Relaxed structures from a DFT study of S on N's site next to a vacancy of Al in AlN (P63mc)

They can include metastable forms, forms that only their symmetry keeps from distorting, and reference structures, such as a clean host or a free molecule. Many lattices were held, and may come from another functional. Learned potentials proposed many of the starting structures, and made any amorphous part.

A supercell with the defect (79 Al, 79 N and 1 S atoms, charge +1, net moment 1 μB), relaxed in HSE06:
159
Lattice="-12.4285 0 0 6.2142 -5.3817 9.9579 -1.5536 13.4542 0" pbc="T T T"
Al -12.426 1.796 0.013
Al -9.32 1.789 0
Al -6.22 1.794 0.009
Al -3.113 1.801 0.018
Al -4.661 4.483 0.002
Al -1.552 4.483 0.004
Al -3.104 7.167 0.007
Al -4.664 9.857 0.011
Al -1.555 9.861 0.011
Al -12.428 12.559 0.009
Al -9.328 12.558 0.007
Al -6.224 12.561 0.014
N -9.273 7.202 1.818
N -10.877 -0.897 1.903
N -7.771 -0.903 1.905
N -4.662 -0.894 1.909
N -1.557 -0.893 1.898
N -9.32 1.787 1.899
N -6.216 1.791 1.905
N -3.106 1.801 1.912
N 0.004 1.8 1.91
N -10.862 4.483 1.884
N -7.768 4.473 1.876
N -4.659 4.484 1.904
N -1.544 4.489 1.908
N -6.196 7.179 1.879
N -3.095 7.173 1.907
N 0.008 7.185 1.885
N -10.885 9.868 1.876
N -7.755 9.874 1.882
N -4.659 9.866 1.907
N -1.556 9.868 1.904
Al -10.83 6.302 2.281
Al -7.754 6.276 2.41
Al -9.317 8.98 2.412
Al -10.873 0.895 2.49
Al -7.766 0.89 2.49
Al -4.66 0.899 2.493
Al -1.554 0.9 2.489
Al -9.311 3.576 2.48
Al -6.213 3.584 2.485
Al -3.103 3.593 2.495
Al 0.009 3.594 2.488
Al -4.655 6.279 2.483
Al -1.54 6.282 2.487
Al -6.213 8.968 2.478
Al -3.108 8.969 2.489
Al -0.003 8.981 2.484
Al -10.879 11.659 2.487
Al -7.766 11.66 2.488
Al -4.662 11.662 2.488
Al -1.559 11.665 2.486
N -7.554 6.146 4.291
N -9.33 9.225 4.293
N -9.335 -1.782 4.389
N -6.206 -1.79 4.391
N -3.109 -1.793 4.39
N -0.012 -1.779 4.386
N -7.757 0.877 4.391
N -4.653 0.898 4.393
N -1.557 0.902 4.39
N 1.551 0.895 4.391
N -9.304 3.532 4.385
N -6.205 3.568 4.388
N -3.096 3.598 4.396
N 0.014 3.592 4.394
N -4.652 6.279 4.385
N -1.541 6.29 4.393
N -6.212 8.97 4.385
N -3.114 8.971 4.391
N -0.039 9.01 4.389
S -10.474 6.509 4.545
Al -7.767 -0.91 4.979
Al -4.654 -0.891 4.979
Al -1.562 -0.89 4.975
Al 1.54 -0.892 4.979
Al -9.309 1.749 4.982
Al -6.208 1.776 4.979
Al -3.106 1.801 4.978
Al -0.005 1.782 4.975
Al -7.768 4.418 4.996
Al -4.661 4.483 4.974
Al -1.543 4.492 4.985
Al -6.175 7.204 4.999
Al -3.113 7.18 4.979
Al -7.721 9.887 5.001
Al -4.659 9.872 4.977
Al -1.586 9.899 4.983
Al 1.495 9.896 5.002
Al 1.588 4.333 5.054
Al -0.111 7.28 5.058
N -6.215 -3.591 6.884
N -3.115 -3.595 6.877
N -0.008 -3.587 6.882
N 3.092 -3.588 6.887
N -7.77 -0.907 6.879
N -4.661 -0.899 6.881
N -1.557 -0.903 6.873
N 1.549 -0.9 6.878
N -6.214 1.786 6.881
N -3.107 1.795 6.883
N 0.001 1.788 6.873
N 3.11 1.784 6.881
N 1.547 4.447 6.919
N -7.776 4.471 6.88
N -4.668 4.488 6.873
N -1.551 4.489 6.881
N -6.218 7.176 6.881
N -3.115 7.176 6.876
N -0.036 7.187 6.922
N 3.097 7.17 7.158
Al -6.214 -1.79 7.47
Al -3.107 -1.8 7.46
Al -0.003 -1.793 7.47
Al 3.1 -1.786 7.476
Al -7.767 0.886 7.468
Al -4.659 0.893 7.464
Al -1.55 0.888 7.452
Al 1.554 0.891 7.469
Al -6.211 3.579 7.462
Al -3.111 3.595 7.452
Al -0.018 3.567 7.485
Al 3.112 3.567 7.5
Al -7.729 6.246 7.489
Al 1.496 6.245 7.492
Al -4.661 6.278 7.469
Al -1.581 6.276 7.492
Al -6.216 8.969 7.483
Al -3.113 8.97 7.472
Al -0.015 8.983 7.504
Al 3.099 9.022 7.494
N -1.538 0.888 9.347
N -3.108 3.605 9.347
N -4.665 -4.485 9.376
N -1.555 -4.487 9.37
N 1.552 -4.48 9.389
N 4.657 -4.474 9.387
N -6.215 -1.797 9.368
N -3.105 -1.803 9.357
N 0.004 -1.798 9.366
N 3.108 -1.793 9.374
N -4.657 0.897 9.376
N 1.561 0.893 9.366
N 4.662 0.892 9.367
N -6.22 3.59 9.357
N -0.004 3.584 9.372
N 3.109 3.581 9.386
N -7.765 6.273 9.382
N -4.666 6.285 9.364
N -1.562 6.283 9.378
N 1.537 6.27 9.387
Al -4.655 -0.913 9.932
Al -1.551 -0.907 9.937
Al -6.223 1.801 9.932
Al -3.08 1.808 9.888
Al 0.011 1.79 9.944
Al -4.668 4.491 9.938
Al -1.551 4.491 9.948
Al 3.099 7.174 9.957
